Calculated properties

clean Si-Co-Si trilayer-terminated CoSi2(111), F atom (bonded to Mo; 3.7 Å above the adsorbate-free surface's top heavy atom; one of 2 alike) of intact adsorbed MoF6, coverage 0.91 per nm² by RPBE ΔSCF on r2SCAN+rVV10 geometries (remark: its lab check passed, but had no case like this; partly dissociated, with a bond stretched by over 18%; at best metastable, as a reacted form is lower) -> F 1s core-level binding energy relative to E_F (calibrated against one experimental peak) 683.60 eV
diamond cubic Si (Fd-3m, No. 227), Sn_Si–Au_Si pair, net spin 2 μB at charge +1 and 1 μB at charge 0 by HISS (remark: the spin is unsure) -> mass-weighted lattice relaxation ΔQ between the +1 and 0 charge states 2.34 amu^½ Å, maximum atomic displacement between charge states +1 and 0 0.12 angstrom
amorphous InGaZnO4 surface with 6.9 OH groups per nm², band of the umbrella of CH3 bonded to Sn (2 modes per cell) at the reacting site after the step O-SnMe3* + H2O → O-SnMe2(OH)* + CH4 (earlier: SnMe4 binds at O-H and loses Me as CH4), 1.2 nm² cell by rev-vdW-DF2 (remark: not checked against measurements; one small patch, and a learned potential made the glass; the product may have lower forms) -> per-cell infrared absorption intensity for light polarized normal to the surface 0.7 km/mol
m-HfO2, Si_Hf–Si_Hf pair, charge +1, spin 1/2, about C1 symmetry, nucleus: O with 3 Hf at 2.07 to 2.17 Å and 1 O at 2.13 Å, 2.13 Å from the atom with the most spin by r2SCAN on HSE06 geometries -> ¹⁷O NQCC -5.89 MHz, site spin magnetisation (Voronoi-cell integration) 0.437 electrons
Mo substituting for Al at the Σ3 (111)[1-10] symmetric tilt grain boundary in CsCl-type NiAl, 1.76 solute atoms per nm² by r²SCAN -> minimum Mo–Ni separation 2.59 angstrom, minimum Mo–Al separation 2.94 angstrom, Bader partial charge on the Mo solute 0.56 e, extra boundary-normal displacement of the grains compared with the clean boundary (positive = expansion) 0.03 angstrom
2H-WSe2 (P63/mmc), N on Se's site next to N on Se's site, 2H polytype, at the measured lattice, charge 0, Cs symmetry, local vibrational mode: the 7th highest of 8, mostly of atoms other than the defect's N and N, in a phonon gap by r²SCAN (remark: its lab check passed, but had no case like this) -> harmonic vibrational frequency 170 1/cm
bare Ir(111), band of the skeletal bend at CH bonded to two C and Ir (mixed with the Ir-C stretch of CH bonded to two C and Ir; the 2nd highest in wavenumber of 4 such; one mode per cell) at the reacting site after the step RuCp2 → Ru(C5H5)* + C5H5*, 1.0 nm² cell by r2SCAN+rVV10 (remark: such values missed their lab check in r2SCAN+rVV10; the product may have lower forms) -> harmonic frequency 646 1/cm, harmonic wavenumber ν̃ of the deuterated analogue (D instead of H) 546 1/cm
SiCl4* → SiCl3* + Cl* on O-precovered, Si-terminated tetragonal WSi2(112) (2.4 O/nm²), 1.24 nm² cell by rev-vdW-DF2 (remark: the layer has a lower arrangement that the search missed; counts from the reactant's rearranged layer; the top may be too high, as its layer is in a higher form than the reactant's) -> Si-Cl separation at the saddle point for the dissociating bond 2.20 angstrom, TS imaginary mode frequency with a frozen slab (absolute value) 150 1/cm, Q_ads^TS (Bader, net) -0.28 e, ZPVE correction to the forward barrier height -0.03 eV
the (32-53) twin boundary in WC-type TaN by LAK + Landauer transport (remark: the same calculation in r2SCAN missed its lab check on pure metals' clean boundaries; a lower structure may exist; sensitive to the cell, as the crystal has few channels) -> ASR (area-specific resistance) 41.0 fΩ m², mean electron reflectance 52.1 %, Landauer–Büttiker conductance per unit area 0.01271 ×10¹⁵ S/m²
bare wurtzite ZnO(10-10), ordered monolayer of the carboxylic acid C13H23F3O2 (R-COOH → RCOO* + H*, R = 12,12,12-trifluorododecyl, H* on a surface anion), 3.98 molecules per nm², 2 per cell by rev-vdW-DF2 -> number of gauche dihedrals in the tail chains 0 per cell, mean number of adsorbate–substrate bonds 1.5 per molecule, average O–Zn bond length (molecule–surface) 2.02 angstrom
HfH3Cl + H2 → HfH4 + HCl (gas-phase protonolysis) by PW6B95-D3(BJ)//ωB97X-D3(BJ) (remark: the same calculation in ωB97M-V missed its lab check on transition metals' reaction enthalpies) -> ΔH_rxn at 298 K 215.5 kJ mol⁻¹
IrSi (Pnma, No. 62), Fe diffusion by exchange with a vacancy, on Ir's site, paired with a vacancy of Ir, axes b < a < c, rich limits set by the pure elements or spontaneous vacancies, ignoring other compounds by r²SCAN (remark: this method missed its lab check; an upper bound; diffusion in real samples may be far faster) -> E_a for diffusion, equilibrium c_v, Ir-rich 4.78 eV, E_a for diffusion, equilibrium c_v, Si-rich 3.32 eV
inward diffusion of B at the Sc-terminated ScSi(010) surface, axes c < a < b, 1.7 B atoms/nm², from its most stable site on the surface to that up to 2.15 Å deep by r2SCAN+rVV10 + harmonic transition-state theory on rescaled rev-vdW-DF2 geometries and vibrations (remark: not checked against measurements) -> decadic logarithm of the 200 °C rate coefficient in s⁻¹ 5.2, decadic logarithm of the 300 °C rate coefficient in s⁻¹ 6.4, decadic logarithm of the 400 °C rate coefficient in s⁻¹ 7.3
bare β-Ga2O3(010), band of the skeletal bend at Si bonded to three C and O (mixed with the antisymmetric Ga-O stretch of O bonded to two Ga and Si; skeletal bend at N bonded to two C and two Ga; one mode per cell) at the reacting site after the step SiMe3(NMe2) → SiMe3* + NMe2*, 1.4 nm² cell by GGA-PBEsol (remark: not checked against measurements; the product may have lower forms; rough, from few k-points) -> in-plane infrared intensity I_x + I_y per cell 130 km/mol
amorphous In-Zn oxide (In:Zn = 1:5), Zn atom (bonded to 4 O; 3.24 Å from the defect) at an O vacancy holding one H (charge +1; as H on metal; the missing O was bonded to 2 In and 2 Zn; nearest metals Zn at 1.9 Å, In at 2.2 Å, In at 2.4 Å, Zn at 2.7 Å and Zn at 3.6 Å) by HSE06 on r2SCAN geometries (remark: such values missed their lab check; a learned potential made the glass) -> ⁶⁷Zn quadrupolar coupling constant C_Q -19.2 MHz
tetragonal SrTiO3, point defect Os_Ti, net spin 3 μB at charge +1 and 2 μB at charge 0 by DD-r2SCAN (remark: depends on the cell's size; may include a distortion of the host itself) -> charge-state transition level (+1/0) referenced to the VBM 2.83 eV, charge-state transition level (+1/0) under the CBM 0.92 eV
amorphous In-Ga-Zn oxide (In:Ga:Zn = 2:1:1), O atom (bonded to 4 In; 3.11 Å from the defect) at an O vacancy (charge 0; the missing O was bonded to 3 In and 1 Zn; nearest metals Zn at 1.5 Å, In at 2.1 Å, In at 2.1 Å, In at 2.6 Å and In at 3.5 Å) by r²SCAN (remark: not checked against measurements; a learned potential made the glass; it may ionize in a larger cell; with the core hole its sign may differ) -> initial-state contribution to the O 1s binding energy shift from the average over O atoms in the defect-free film 0.61 eV, defect-induced initial-state shift in the O 1s binding energy of the same atom -0.14 eV
layered hexagonal (held flat) GaN with Sr on 12.5% of the cation sites and Hf on 12.5% of the cation sites, stress-free, one quasi-random Ga36Sr6Hf6N48 cell by r²SCAN (remark: not checked against measurements) -> energy relative to the wurtzite phase 334.8 meV per formula unit
HfSiO4 (I41/amd, No. 141), point defect Sn_Hf, net spin 0 μB at charge 0 and 1 μB at charge -1 by HSE (remark: one charge is never the lowest (negative U)) -> charge-state transition level (0/−1) referenced to the VBM 5.19 eV, charge-state transition level (0/−1) under the CBM 2.05 eV
Ti(cyclo[CCHCHCHCH])Cp adsorbed on Si/Ti-terminated C54-TiSi2(131) (axes a < b < c) by optB88-vdW//rev-vdW-DF2 (remark: the same calculation in rev-vdW-DF2 missed its lab check; an adsorbate's ring lies on the surface, and has nearly left its metal) -> formation energy referenced to solid Ti and gas-phase CH4 and H2 7.60 eV
clean W(110), band of the symmetric W-C stretch of C bonded to Mo, O and three W (mixed with the skeletal bend at C bonded to Mo, O and three W; the higher in wavenumber of 2 such; one mode per cell) at the reacting site after the step Mo(CO)6 → Mo(CO)5* + CO*, 1.1 nm² cell by r2SCAN+rVV10 (remark: the product may have lower forms) -> average bond length for the stretching mode 2.208 angstrom, Cartesian harmonic force constant k coupling the two atoms along their bond 6.9 eV/Å², relative contribution of the named vibration to the band 35 %
bilayer of SnSSe (Se-Sn-S from the bottom) on SnS2 in AbC AcB stacking, sites lettered from the bottom, anions in capitals, strained to a common lattice by optB86b-vdW (remark: not checked against measurements) -> valence band edge referenced to the upper vacuum level -6.337 eV, vacuum-aligned CBM (top-side vacuum reference) -5.716 eV
ordered Hf0.5Zr0.5O2 (Pc, No. 7), point defect Ag_Hf, polar orthorhombic phase, Hf and Zr in alternate (001) planes, charge +1, spin 1, about C1 symmetry, nucleus: O with 2 Zr at 2.18 to 2.27 Å, 1 Hf at 2.24 Å, 1 O at 2.35 Å and 1 Ag at 2.52 Å, with the most spin by DD-PBE0 on HSE06 geometries (remark: a lower, rearranged state exists) -> isotropic ¹⁷O hyperfine constant A_iso -21.4 MHz, ¹⁷O anisotropic HFCC A_aniso (A∥ = A_iso + 2A_aniso) -55.5 MHz, ¹⁷O NQCC -12.4 MHz, site spin magnetisation (Voronoi-cell integration) 0.713 electrons
ScAl (Pm-3m, No. 221), free-standing (111) slab, 0.49 nm thick,, 5 atomic layers, both faces Al-terminated by r²SCAN (remark: partly reconstructed from the ideal cut; magnetic here, unlike the bulk, perhaps spuriously; functionals differ widely on its moments) -> max. site magnetic moment 0.16 Bohr magnetons, min. on-site moment μ_min (negative if antiparallel to μ_max) -0.01 Bohr magnetons, sum of local magnetic moments per 5-atom cell 0.37 Bohr magnetons